Simulation summary

transition-state theory on rev-vdW-DF2//r²SCAN+rVV10 run on H-terminated Si(111) with one H per top-layer Si atom, etch step (*Si)3SiF + H2O(g) → (*Si)2SiF(OH) + *SiH (H2O breaking the Si-Si back bond), 1.15 nm² cell (remark: r2SCAN+rVV10 missed its lab check on barriers) finished: log10 of the reaction rate per free site (s⁻¹) from the gas at 1 Torr and 25 °C = -21.0, log10 of the reaction rate per free site (s⁻¹) from the gas at 1 Torr and 250 °C = -11.1, log10 of the reaction rate per free site (s⁻¹) from the gas at 1 Torr and 600 °C = -5.6, lg(k/s⁻¹) at 25 °C, reactant already adsorbed = -14.7, lg(k/s⁻¹) at 250 °C, reactant already adsorbed = -3.9
transition-state theory on HSE06-D3(BJ)//r²SCAN+rVV10 run on clean Si(001)-2×1, reaction Si3H8(g) → SiH(SiH3)2* + H* (dissociative adsorption; SiH(SiH3)2 goes to the Ge atom and H to the Si atom) at neighbouring atoms of two dimers in one row (bare Si and bare Ge), 2.36 nm² cell (remark: r2SCAN+rVV10 missed its lab check on barriers; a state with two lone dangling bonds may have a lower, spin-polarized form) finished: log10 of the reaction rate per free site in s⁻¹ from the gas at 1 Torr and 400 °C = 3.7, log10 of the reaction rate per free site in s⁻¹ from the gas at 1 Torr and 600 °C = 3.0, log10 of the reaction rate per free site in s⁻¹ from the gas at 1 Torr and 800 °C = 2.7, log10 of the reaction rate per free site in s⁻¹ from the gas at 1 Torr and 1000 °C = 2.5, common logarithm of the rate constant in s⁻¹ for the adsorbed reactant to cross the barrier at 400 °C = 8.4, common logarithm of the rate constant in s⁻¹ for the adsorbed reactant to cross the barrier at 600 °C = 9.3
transition-state theory on RPBE//r²SCAN+rVV10 run on α-cristobalite SiO2(101) with 2.4 OSiMe3 and 2.4 OH per nm², etch step (*O)Si(CH3)3 + FNO(g) → (*O)SiF(CH3)2 + CH3(NO)(g) (FNO replacing CH3), 1.63 nm² cell (remark: r2SCAN+rVV10 missed its lab check on barriers; a lower path may exist) finished: log10 of the reaction rate per free site (s⁻¹) from the gas at 1 Torr and 25 °C = -31.9, log10 of the reaction rate per free site (s⁻¹) from the gas at 1 Torr and 250 °C = -18.0, log10 of the reaction rate per free site (s⁻¹) from the gas at 1 Torr and 600 °C = -10.4
transition-state theory on rev-vdW-DF2//r²SCAN+rVV10 run on otherwise H-passivated Ge(001)-2×1 surface, reaction SiH2Cl2(g) → SiH2Cl* + Cl* (dissociative adsorption; SiH2Cl goes to the Ge atom and Cl to the Sn atom) at the two atoms of one dimer (bare Ge and bare Sn), 2.56 nm² cell (remark: r2SCAN+rVV10 missed its lab check on barriers; a barrierless path may exist) finished: log10 of the reaction rate per free site in s⁻¹ from the gas at 1 Torr and 300 °C = -2.0, log10 of the reaction rate per free site in s⁻¹ from the gas at 1 Torr and 400 °C = -1.5, log10 of the reaction rate per free site in s⁻¹ from the gas at 1 Torr and 500 °C = -1.1, common logarithm of the rate constant in s⁻¹ for the adsorbed reactant to cross the barrier at 300 °C = 6.1, common logarithm of the rate constant in s⁻¹ for the adsorbed reactant to cross the barrier at 400 °C = 7.0, common logarithm of the rate constant in s⁻¹ for the adsorbed reactant to cross the barrier at 500 °C = 7.6
transition-state theory on rev-vdW-DF2//r²SCAN+rVV10 run on clean (110) surface of InP, reaction Zn(CH3)2(g) → ZnCH3* + CH3* (dissociative adsorption; ZnCH3 goes to the P atom and CH3 to the In atom) at two bonded surface atoms (bare In and bare P), 1.47 nm² cell (remark: r2SCAN+rVV10 missed its lab check on barriers) finished: log10 of the reaction rate per free site in s⁻¹ from the gas at 1 Torr and 400 °C = 3.2, log10 of the reaction rate per free site in s⁻¹ from the gas at 1 Torr and 550 °C = 3.0, log10 of the reaction rate per free site in s⁻¹ from the gas at 1 Torr and 700 °C = 2.9, common logarithm of the rate constant in s⁻¹ for the adsorbed reactant to cross the barrier at 400 °C = 10.3, common logarithm of the rate constant in s⁻¹ for the adsorbed reactant to cross the barrier at 550 °C = 10.8, common logarithm of the rate constant in s⁻¹ for the adsorbed reactant to cross the barrier at 700 °C = 11.1
transition-state theory on rev-vdW-DF2//r²SCAN+rVV10 run on clean GaP(001)-2×4 with mixed dimers, reaction PH3(g) → PH2* + H* (dissociative adsorption; PH2 goes to the Ga atom and H to the P atom) at the two atoms of one dimer (bare Ga and bare P), 2.36 nm² cell (remark: r2SCAN+rVV10 missed its lab check on barriers) finished: log10 of the reaction rate per free site in s⁻¹ from the gas at 1 Torr and 400 °C = -0.1, log10 of the reaction rate per free site in s⁻¹ from the gas at 1 Torr and 550 °C = 0.4, log10 of the reaction rate per free site in s⁻¹ from the gas at 1 Torr and 700 °C = 0.9, common logarithm of the rate constant in s⁻¹ for the adsorbed reactant to cross the barrier at 400 °C = 6.1, common logarithm of the rate constant in s⁻¹ for the adsorbed reactant to cross the barrier at 550 °C = 7.3, common logarithm of the rate constant in s⁻¹ for the adsorbed reactant to cross the barrier at 700 °C = 8.1
transition-state theory on r²SCAN+rVV10 run on otherwise bare AlN(0001) with a 2x2 array of Al adatoms, reaction H2(g) → H* + H* (dissociative adsorption; H goes to the Al rest atom and H to the Al adatom) at an adatom and the nearest rest atom (bare Al and bare Al), 1.00 nm² cell (remark: this method missed its lab check on barriers) finished: log10 of the reaction rate per free site (s⁻¹) from the gas phase at 1 Torr and 1100 °C = 4.6, log10 of the reaction rate per free site (s⁻¹) from the gas phase at 1 Torr and 1350 °C = 4.6, log10 of the reaction rate per free site (s⁻¹) from the gas phase at 1 Torr and 1600 °C = 4.5
transition-state theory on r²SCAN+rVV10 run on clean silicon (001) 2×1 surface with one arsenic atom in the nearest like top-layer site not bonded to the site, reaction Si2H6(g) → Si2H5* + H* (dissociative adsorption) at the two atoms of one dimer (bare Si and bare Si), 2.36 nm² cell (remark: this method missed its lab check on barriers) finished: log10 of the reaction rate per free site in s⁻¹ from the gas at 1 Torr and 400 °C = 3.9, log10 of the reaction rate per free site in s⁻¹ from the gas at 1 Torr and 600 °C = 3.3, log10 of the reaction rate per free site in s⁻¹ from the gas at 1 Torr and 800 °C = 3.0, log10 of the reaction rate per free site in s⁻¹ from the gas at 1 Torr and 1000 °C = 2.8, common logarithm of the rate constant in s⁻¹ for the adsorbed reactant to cross the barrier at 400 °C = 10.4, common logarithm of the rate constant in s⁻¹ for the adsorbed reactant to cross the barrier at 600 °C = 10.6
transition-state theory on rev-vdW-DF2//r²SCAN+rVV10 run on H-terminated GaN(0001)-(2×2) with N adatoms, reaction Ga(CH3)3(g) + H* → Ga(CH3)2* + CH4(g) (exchange with a surface group; the molecule's C atom bonds to the surface group's H atom, and the rest of the molecule stays on the surface) at a surface N adatom, 1.05 nm² cell (remark: not checked against measurements; a lower path may exist) finished: log10 of the reaction rate per free site in s⁻¹ from the gas at 1 Torr and 700 °C = -2.6, log10 of the reaction rate per free site in s⁻¹ from the gas at 1 Torr and 900 °C = -1.9, log10 of the reaction rate per free site in s⁻¹ from the gas at 1 Torr and 1100 °C = -1.5
transition-state theory on r²SCAN+rVV10 run on β-Si₃N₄(0001) surface with 6.0 NH₂/nm² and 6.0 NH/nm², reaction N-H* + SiH4 → N-SiH3* + H2 (first ligand exchange), 1.50 nm² cell (remark: this method missed its lab check on barriers) finished: log10 of the reaction rate per free site in s⁻¹ from the gas at 1 Torr and 100 °C = -13.2, log10 of the reaction rate per free site in s⁻¹ from the gas at 1 Torr and 200 °C = -9.9, log10 of the reaction rate per free site in s⁻¹ from the gas at 1 Torr and 300 °C = -7.8, log10 of the reaction rate per free site in s⁻¹ from the gas at 1 Torr and 400 °C = -6.2, common logarithm of the rate constant in s⁻¹ for the adsorbed reactant to cross the barrier at 100 °C = -6.3, common logarithm of the rate constant in s⁻¹ for the adsorbed reactant to cross the barrier at 200 °C = -2.6
transition-state theory on RPBE//r²SCAN+rVV10 run on uncovered monoclinic WO₃ (001), etch step COF2(g) → COF (on 1 O) + F (on 1 W) (COF2 breaking its C-F bond), 1.08 nm² cell (remark: not checked against measurements; a higher saddle may lie on the way) finished: log10 of the reaction rate per free site (s⁻¹) from the gas at 1 Torr and 25 °C = -27.0, log10 of the reaction rate per free site (s⁻¹) from the gas at 1 Torr and 250 °C = -15.2, log10 of the reaction rate per free site (s⁻¹) from the gas at 1 Torr and 600 °C = -8.7
transition-state theory on r²SCAN+rVV10 run on HfF₄(100) with a single HfF₄ unit added, ligand transfer F* + HCl → Cl* + HF, which hands Cl to the added Hf atom (originally bonded to 6 F), 1.52 nm² cell (remark: this method missed its lab check on barriers; the products lie above the transition state) finished: log10 of the reaction rate per free site (s⁻¹) from the gas at 1 Torr and 150 °C = 4.5, log10 of the reaction rate per free site (s⁻¹) from the gas at 1 Torr and 250 °C = 4.1, log10 of the reaction rate per free site (s⁻¹) from the gas at 1 Torr and 350 °C = 3.8, lg(k/s⁻¹) at 150 °C, reactant already adsorbed = 8.5, lg(k/s⁻¹) at 250 °C, reactant already adsorbed = 9.4, lg(k/s⁻¹) at 350 °C, reactant already adsorbed = 10.0
transition-state theory on RPBE//r²SCAN+rVV10 run on pristine Cu(110) surface, etch step NF3(g) → F (on 2 Cu) + NF2 (on 2 Cu) (NF3 breaking its N-F bond), 1.08 nm² cell (remark: not checked against measurements) finished: log10 of the reaction rate per free site (s⁻¹) from the gas at 1 Torr and 25 °C = -5.8, log10 of the reaction rate per free site (s⁻¹) from the gas at 1 Torr and 250 °C = -2.2, log10 of the reaction rate per free site (s⁻¹) from the gas at 1 Torr and 600 °C = -0.1
transition-state theory on rev-vdW-DF2//r²SCAN+rVV10 run on amorphous AlOF, ligand transfer F* + BCl3 → Cl* + BFCl2, which hands Cl to a top Al atom (originally bonded to 4 F and 2 O), 1.39 nm² cell (remark: r2SCAN+rVV10 missed its lab check on barriers; a lower path may exist; much of the barrier may be the way back from a partly reacted state; one site of one small amorphous model; the barrier may be largely the molecule's release from another site; the starting site has a lower form) finished: log10 of the reaction rate per free site (s⁻¹) from the gas at 1 Torr and 150 °C = 0.6, log10 of the reaction rate per free site (s⁻¹) from the gas at 1 Torr and 250 °C = 0.8, log10 of the reaction rate per free site (s⁻¹) from the gas at 1 Torr and 350 °C = 1.0, lg(k/s⁻¹) at 150 °C, reactant already adsorbed = 9.6, lg(k/s⁻¹) at 250 °C, reactant already adsorbed = 10.4, lg(k/s⁻¹) at 350 °C, reactant already adsorbed = 10.9
transition-state theory on rev-vdW-DF2//r²SCAN+rVV10 run on otherwise H-passivated 4H-SiC(0001), reaction SiHCl3(g) → SiCl3* + H* (dissociative adsorption) at two neighbouring top atoms (bare Si and bare Si), 0.98 nm² cell (remark: r2SCAN+rVV10 missed its lab check on barriers; a barrierless path may exist; a spin crossing wasn't calculated; its electronic state is in doubt) finished: log10 of the reaction rate per free site in s⁻¹ from the gas at 1 Torr and 1100 °C = 3.5, log10 of the reaction rate per free site in s⁻¹ from the gas at 1 Torr and 1350 °C = 3.4, log10 of the reaction rate per free site in s⁻¹ from the gas at 1 Torr and 1600 °C = 3.4
transition-state theory on rev-vdW-DF2//r²SCAN+rVV10 run on LaF₃(0001), ligand transfer F* + SiHCl(CH3)2 → Cl* + SiHF(CH3)2, which hands Cl to a top La atom (originally bonded to 9 F), 1.33 nm² cell (remark: r2SCAN+rVV10 missed its lab check on barriers) finished: log10 of the reaction rate per free site (s⁻¹) from the gas at 1 Torr and 150 °C = -2.6, log10 of the reaction rate per free site (s⁻¹) from the gas at 1 Torr and 250 °C = -2.1, log10 of the reaction rate per free site (s⁻¹) from the gas at 1 Torr and 350 °C = -1.8, lg(k/s⁻¹) at 150 °C, reactant already adsorbed = 4.6, lg(k/s⁻¹) at 250 °C, reactant already adsorbed = 6.0, lg(k/s⁻¹) at 350 °C, reactant already adsorbed = 6.9